First-principles data

Compound  Space group  Theory  Result
RbCrTeO₆  P312, #149  DFT-r2SCAN  energy above hull 99 meV/atom; cohesive energy 4.17 eV/atom; density 4.22 g/cm³; formation energy with spin-orbit coupling -1.547 eV/atom
In2Ti3S8  C2/m  DFT-r2SCAN  elastic constant (C46) -11.7 GPa